According to HISS, the (100) surface of Mo2Nb6Hf (space group C2/m) (9.8 Å film) has a calculated energy band gap of 0.0 eV.
At the HISS level, Ru3MoV2 (space group P4/mmm) shows a calculated energy band gap of 0.0 eV.
At the HSE06 level, the (110) surface of MnCuSrSe3 (space group Cmcm) (7.5 Å film) (remark: doubtful) shows a calculated energy band gap of 0.2 eV.
At the PBEsol level, the (010) surface of PtNp (space group Cmcm) (15.4 Å film) shows a calculated energy band gap of 0.0 eV.